| formula | symmetry | system | functional | remark | result |
|---|---|---|---|---|---|
| amorphous 3:1:2 indium-gallium-zinc oxide | - | In atom (bonded to 6 O; to 5 O without the defect; 3.75 Å from the defect) at an O vacancy (charge 0; the missing O was bonded to 4 In; nearest metals In at 2.0 Å, In at 2.1 Å, In at 2.2 Å, In at 2.6 Å and Ga at 3.5 Å) | r²SCAN | not checked against measurements; a learned potential made the glass; includes a lasting rearrangement of the glass; with the core hole its sign may differ | initial-state chemical shift of the In 1s binding energy from its mean in the defect-free film 0.13 eV; change in the atom's initial-state In 1s binding energy on introducing the defect 0.06 eV |
| the reaction IrF6* → IrF5* + F* on Ir(111) precovered with 15.5 Zn per nm² | - | 1.03 nm² cell | RPBE//rev-vdW-DF2 | it binds differently on the clean surface | difference in gas-referenced transition-state energy between the covered and clean surfaces (covered − clean) -1.25 eV |
| SiH<sub>3</sub>-H + H<sub>2</sub>SO<sub>5</sub> reaction (Si–H oxidation, aqueous) | - | 3 extra waters included explicitly, relative to the preassociated etchant at 1 M, single-step oxidation path | PBE0-D3(BJ)/SMD//B3LYP-D4 | this method missed its lab check | free energy of the pre-reaction complex with respect to the isolated reactants at 25 °C 25.2 kJ/mol; Gibbs free energy of activation relative to the separated reactants at 25 °C (Si–O and H–O forming, Si–H and O–O breaking, 2 H transferred) 122.3 kJ/mol; Gibbs energy ΔG of the post-reactive complex relative to the reactants at infinite separation (25 °C) -406.6 kJ/mol |
| α-cristobalite SiO<sub>2</sub>(101) terminated by 4.9 non-geminal single silanol groups per nm² | - | reaction O-InEt2* + O3 → O-InEt(OOOEt)* (oxidant's insertion; following O-H* + InEt3 → O-InEt2* + C2H6; the grafted In is bonded to one O and one OH of the surface), A = 1.63 nm² per surface cell | rev-vdW-DF2//r²SCAN+rVV10 | not checked against measurements; its electronic state is in doubt; one determinant describes ozone poorly | transition-state energy relative to the separated reactants -0.68 eV; reverse reaction barrier 2.14 eV |
| aqueous deprotonation reaction [Fe(CH<sub>3</sub>N<sub>5</sub>)<sub>2</sub>(OH)<sub>2</sub>(H<sub>2</sub>O)<sub>2</sub>]⁺ → [Fe(CH<sub>2</sub>N<sub>5</sub>)(CH<sub>3</sub>N<sub>5</sub>)(OH)<sub>2</sub>(H<sub>2</sub>O)<sub>2</sub>] + H⁺ | - | ligand, in any protonation state: 5-aminotetrazolate | r²SCAN-D4/SMD//B3LYP-D4 with 12 explicit outer waters | the same calculation in ωB97M-V/SMD missed its lab check; the method's mean absolute error on like measurements is 2.6 log units | pKa value at 25 °C 3.3 |
| baddeleyite-type HfO<sub>2</sub> | - | substitutional Lu on the Hf site, charge +1, spin 1, about C1 symmetry, nucleus: Hf with 7 O at 2.05 to 2.19 Å, 3.84 Å from the atom with the most spin | DD-PBE0 on HSE06 geometries | a lower, rearranged state exists | integrated spin magnetization in the atom's Voronoi volume -0.018 electrons |
| wurtzite AlN | P63mc | Co on Al's site, charge +1, spin 5/2, about C3v symmetry, nucleus: N with 4 Al at 1.88 to 1.91 Å, 3.08 Å from the atom with the most spin | PBEsol on HSE06 geometries | - | ¹⁴N isotropic hyperfine coupling constant -0.17 MHz; dipolar hyperfine coupling T of ¹⁴N (A∥ = A<sub>iso</sub> + 2T) 0.14 MHz; C<sub>Q</sub>(¹⁴N) -0.04 MHz; integrated spin magnetization in the atom's Voronoi volume 0.009 electrons |
| bare TiN(100) | - | N atom (in C9H17N2Zr; bonded to 2 C and Zr, and to Ti of the surface; one of 2 alike) of the adsorbed product of the step ZrCp(NMe2)3 → Zr(C5H5)(NMe2)2* + NMe2*, coverage 0.86 per nm² | r²SCAN ΔSCF on r²SCAN+rVV10 geometries | its lab check passed, but had no case like this; the program warned about the relaxation's electronic state; the product may have lower forms | binding energy of the N 1s photoemission line (zero at the Fermi level, calibrated using one measured line) 399.01 eV; ΔBE(N 1s) vs. the substrate peak 1.80 eV; initial-state part of BE(N 1s) − BE(substrate N 1s) 0.76 eV; N 1s core-level shift from the substrate line (final-state part only) 1.04 eV |
| Ga<sub>2</sub>O<sub>3</sub> (amorphous) | - | Ga atom (bonded to 4 O and 1 H; to 4 O without the defect; 1.76 Å from the defect) at an O vacancy holding two H (charge +2; as one H on metal and a hydroxyl; the missing O was bonded to 3 Ga; nearest metals Ga at 1.8 Å, Ga at 1.8 Å, Ga at 2.3 Å, Ga at 2.9 Å and Ga at 3.3 Å) | HSE06 on r²SCAN geometries | such values missed their lab check; a learned potential made the glass | C_Q (e²qQ/h) of ⁷¹Ga -19.2 MHz |
| reaction Co(iPr-dad)2* → Co(CH3CH(CH3)NCHCNCH(CH3)CH3)(iPr-dad)* + H* on Si-terminated CoSi2(111) precovered with 4.0 I per nm² | - | 1.49 nm² cell, iPr-dad: 1,4-diisopropyl-1,4-diazabutadiene | rev-vdW-DF2 | - | C-H separation at the saddle point for the dissociating bond 1.43 Å; modulus of the imaginary harmonic frequency of the transition structure on a rigid slab 1037 cm-1; q<sub>Bader</sub>(ads) at the TS -0.31 e; zero-point vibrational energy correction to the forward reaction barrier -0.23 eV |
| bare rutile GeO2(110) | - | ordered monolayer of the amine C4H11N (R-NH2 → RNH2*, R = butyl) | r²SCAN+rVV10 on rev-vdW-DF2 geometries | this kind of calculation missed its lab check; sensitive to the slab's thickness; at one density or more, not every molecule is bonded to the surface | energetically most favorable coverage on a per-molecule basis (out of 2.8, 3.74 and 4.2) 2.80 molecules/nm² |
| amorphous 5:1:6 indium-gallium-zinc oxide | - | Zn atom (bonded to 3 O; to 4 O without the defect; 2.68 Å from the defect) at an O vacancy (charge 0; the missing O was bonded to 1 In and 3 Zn; nearest metals In at 1.8 Å, Zn at 1.9 Å, Zn at 2.1 Å, Zn at 2.7 Å and Zn at 3.7 Å) | HSE06 on r²SCAN geometries | such values missed their lab check; a learned potential made the glass | QCC C_Q for Zn-67 55.5 MHz |
| pristine (1-102) face of the α polymorph of Al<sub>2</sub>O<sub>3</sub> | - | ordered monolayer of the thiol C18H38S (R-SH → RS* + H*, R = octadecyl, H* on a surface anion), 2.74 molecules per square nanometre, with 2 in the computational cell | r²SCAN+rVV10 on rev-vdW-DF2 geometries | this kind of calculation missed its lab check; such changes were mostly too negative | Φ<sub>coated</sub> − Φ<sub>uncoated</sub> (step in E<sub>vac</sub> at zero band bending) 0.20 eV |
| H-doped MgZnO<sub>2</sub> (Pmc2₁) with 1.56% of the O sites replaced by H (6.6×10²⁰ cm⁻³) | - | ordered alloy, periodic array of neutral dopants, site beside 2 Mg and 2 Zn, at the undoped r2SCAN lattice, site symmetry m, no spin-orbit coupling | r²SCAN | not checked against measurements; another form is close in energy, and other methods may prefer it | dopant scattering strength for electrons 0.78 eV from the band edge at scattering vector 0.56 Å⁻¹, as rms matrix element times cell volume 140 eV Å³ |
| tetragonal (P42/nmc) ZrO2 with Ge on 6.25% of the cation sites and Ti on 6.25% of the cation sites | - | stress-free, one quasi-random Zr28Ge2Ti2O64 cell | r²SCAN+rVV10 | - | V per cation 33.37 Å3 |
| one adsorbed Mn atom on an Pd(100) substrate | - | - | r²SCAN+rVV10 | this method missed its lab check on metal adatoms; the slab's magnetism may be an artefact | E<sub>b</sub> of the adatom relative to the free atom (negative = bound) -4.236 eV |